Computed values

We ran r²SCAN+rVV10//rev-vdW-DF2 on the reaction MoO₂(acac)2* → MoO(acac)2* + O* on Mo(110) precovered with 14.3 Zn per nm² (1.75 nm² cell, acac: acetylacetonate) (remark: the same calculation in rev-vdW-DF2 missed its lab check on clean surfaces' barriers) and found that its activation energy from the adsorbed reactant is 1.36 eV and its transition-state level on the energy profile, with the gas-phase reactant as zero is -1.02 eV.
We ran r²SCAN+rVV10//rev-vdW-DF2 on the F-transfer step from adsorbed SiHF₂ to the Rh(100) surface, SiHF₂* → SiHF* + F* (remark: the same calculation in rev-vdW-DF2 missed its lab check; only an estimate, as no saddle converged; a reactant or product has no intact minimum; further bonds break past the saddle) and found that its activation energy from the adsorbed reactant is 0.03 eV.
When CHCHC(a) → CHC(a) + CH(a) on the iridium (100) surface is calculated with RPBE//rev-vdW-DF2, the activation energy from the adsorbed reactant is 1.05 eV.
We ran rev-vdW-DF2 on the reaction (CH3)2NNH2* → N(CH3)2* + NH2* on Ru(0001) precovered with 5.9 CH3 per nm² (1.02 nm² cell) (remark: this method missed its lab check on clean surfaces' barriers) and found that its activation energy from the adsorbed reactant is 0.47 eV and its change in transition-state energy from the clean surface, with both energies relative to the gas is 1.01 eV.
When the reaction AlH(CH3)2* → Al(CH3)2* + H* on Al-terminated θ-CuAl2(001) precovered with 2.2 Me-amd per nm² (1.83 nm² cell, Me-amd: N,N'-dimethylacetamidinate) is calculated with RPBE//rev-vdW-DF2 (remark: the layer has a lower arrangement that the search missed), the activation energy from the adsorbed reactant is 0.57 eV, the activation energy of the reverse reaction from the separately adsorbed products is 0.05 eV and the transition-state level on the energy profile, with the gas-phase reactant as zero is -0.24 eV.
When SiHCl₃* → SiCl₃* + H* on NiSi(111) (Ni/Si-terminated) with 1.3 nm⁻² of preadsorbed N,N'-diisopropylacetamidinate (1.54 nm² cell, iPr-amd: N,N'-diisopropylacetamidinate) is calculated with r²SCAN+rVV10//rev-vdW-DF2 (remark: the same calculation in rev-vdW-DF2 missed its lab check on clean surfaces' barriers; the layer rearranges into a higher form than its reference, and a lower one may exist), the activation energy from the adsorbed reactant is 0.48 eV and the transition-state level on the energy profile, with the gas-phase reactant as zero is -0.03 eV.
We ran r²SCAN+rVV10//rev-vdW-DF2 on the reaction Co(EtCp)2* → Co(cyclo[C(CHCH3)CHCHCHCH])(EtCp)* + H* on Si-terminated CoSi2(111) precovered with 8.1 H per nm² (surface cell area 1.49 nm²) (remark: the same calculation in rev-vdW-DF2 missed its lab check on clean surfaces' barriers; the layer has a lower arrangement that the search missed) and found that its activation energy from the adsorbed reactant is 1.24 eV.
We ran RPBE//rev-vdW-DF2 on the reaction Ni(dmap)2* → Ni(CH3N(CH3)CH2C(CH3)O)(dmap)* + H* on Al/Ni-terminated NiAl(110) precovered with 12.2 Al per nm² (1.64 nm² cell, dmap: 1-dimethylamino-2-propoxide) (remark: only an estimate, as no saddle converged; further bonds break past the saddle) and found that its activation energy from the adsorbed reactant is 1.34 eV and its transition-state level on the energy profile, with the gas-phase reactant as zero is 0.79 eV.